r2SCAN on r2SCAN+rVV10 geometries gives one CO molecule in amorphous SiBCN with 8% H (modelled as Si28B24N54C8H10) (at one cell's bottleneck, in a ring of 8 Si, 3 B and 11 N atoms, centred 2 Å from the nearest atom of the undisturbed glass, closest contact O to H 2.20 Å) (remark: not checked against measurements; the glass is a bond-switching model; for the intact gas, which may also react with the glass; counted from a lower form of the glass) a diffusion activation energy E_D (maximum along the most favourable pathway through the glass, measured from the most stable site) of 1.65 eV.
rev-vdW-DF2 on r2SCAN+rVV10 geometries gives one Ar atom in a-Al2SiO5 (one amorphous cell, at its Al5Si2O7 ring bottleneck, nearest atom 1.48 Å from the center in the gas-free matrix, minimum penetrant–matrix distance Ar–O 2.46 Å) (remark: not checked against measurements; a learned potential made the glass; bonds of the glass change; counted from a lower form of the glass) a diffusion activation energy E_D (maximum along the most favourable pathway through the glass, measured from the most stable site) of 1.98 eV.